First-principles data

- AgLiClBr in P3m1, +2% biaxial strain in the (10-10) plane: HSE06@PBE calculated bandgap 3.34 eV